{"compound": "a-In–Ga–Zn–O with cation ratio In:Ga:Zn = 2:1:3", "system": "Zn atom (bonded to 4 O and 1 H; to 4 O without the defect; 1.99 Å from the defect) at interstitial H (charge -1; as H on metal; nearest metals Ga at 1.7 Å, Zn at 2.0 Å, Zn at 2.4 Å, Zn at 2.8 Å and Zn at 3.2 Å)", "method": "HSE06 on r²SCAN geometries", "remark": "such values missed their lab check; a learned potential made the glass; usually not the lowest form at this charge", "⁶⁷Zn C_Q [MHz]": 18.8}
{"compound": "reaction Al(acac)(CH3)2* → Al(CH3)2* + acac* on Al-terminated RuAl(100)", "system": "acac: acetylacetonate", "method": "r²SCAN+rVV10//rev-vdW-DF2", "remark": "the same calculation in rev-vdW-DF2 missed its lab check; DFT didn't follow the whole path", "E_TS − E_IS, with the adsorbed reactant as initial state [eV]": 2.16, "apparent activation barrier, referenced to the gas-phase reactant [eV]": -0.50}